{"formula": "Zr5FeZn4", "sg": "P4/mmm", "xc": "WC", "density of states within about 0.2 eV of the Fermi level [states/eV per atom]": 0.468, "spin polarisation near the Fermi level [%]": 8.32, "largest spin moment on one atom [μB]": 1.156}
{"formula": "CoNiAl6", "sg": "R3m", "case": "(11-20) surface plane, film thickness 4.1 Å", "xc": "DFT (r2SCAN)", "density of states within about 0.2 eV of the Fermi level [states/eV per atom]": 0.500, "spin polarisation near the Fermi level [%]": -22.95, "largest spin moment on one atom [μB]": 2.055}